Calculated properties

r2SCAN meta-GGA run on Cs₂LiFeCl₆, (110)-oriented slab, thickness t ≈ 14 Å (remark: not the ground state) finished: largest atomic spin magnetic moment = 4.046 μB
PET-MAD-S 1.6 (machine-learned potential) run on Ta₄SnC₂P (112̄0) (space group P6̄m2), 6.5 Å thick finished: E_surf = 2.42 J m-2
DFT-LDA run on B1 AmP (001), 16.8 Å thick finished: magnetic moment per atom = 3.00 μB per atom
HSE12 run on Pt₃GeBi₅ (space group P31m) finished: calculated energy gap = 0.00 eV
HSE03 run on Pd₂Co₈Ni (space group C2/m) finished: average DOS within approximately ±0.4 eV of the Fermi level = 0.397 states/eV per atom, spin polarization P close to the Fermi level = -45.33 %, largest atomic spin magnetic moment = 2.213 μB
r2SCAN meta-GGA run on HfRh6Ga (space group P4/mmm), neutral Rh-on-Hf antisite, 32-atom cell, from the pure elements finished: E_form = 3.27 eV
mBEEF run on Nb₃N₂ (space group R3̄c) finished: calculated energy gap = 0.00 eV
HISS run on Fr₂TlAlF₆ (110) (space group Fm3̄m), 9.6 Å thick finished: calculated lowest direct bandgap = 5.809 eV
HSEsol+SOC run on Sn₂HgBi₂ (100) (space group P4/mbm), 4.3 Å thick (remark: doubtful: it includes the strain energy of another functional's geometry) finished: E_surf = 0.31 J m-2
r2SCAN+rVV10 run on SnI₂ (space group C2/m), isolated sheet, 2-layer-thick film finished: E_vac − E_CBM = 3.73 eV
r2SCAN meta-GGA run on Ba₂Pt₂Al (112̄0) (space group R3̄m), 6.5 Å thick finished: electron work function = 2.26 eV
PET-OMAD-S (machine-learned potential) run on InHBr (001) (space group C2/m), 17.9 Å thick finished: E_surf = 0.12 J m-2
r2SCAN+rVV10 run on B2 CoAl (space group Pm3̄m) finished: average DOS within approximately ±0.4 eV of the Fermi level = 0.454 states/eV per atom
DD-RSH-CAM run on KAgCO3 (space group Pcca) finished: calculated largest eigenvalue gap in the neighborhood of the Fermi level = 5.491 eV, calculated energy gap between occupied and unoccupied states = 5.491 eV
HSE06 hybrid DFT run on NbPd₃ (space group P6₃/mmc) finished: average DOS within approximately ±0.4 eV of the Fermi level = 0.393 states/eV per atom, arithmetic mean of the Voigt and Reuss shear moduli = 92.02 GPa, Young's modulus (Voigt–Reuss–Hill average) = 241.7 GPa, C11 = 377.2 GPa, C12 = 152.3 GPa, C13 = 130.1 GPa
HSE03 run on Y₂Ge₃N₄O₃, (100)-oriented slab, slab thickness of about 8 Å, surface indexed in the ordered cell finished: ionization energy = 5.15 eV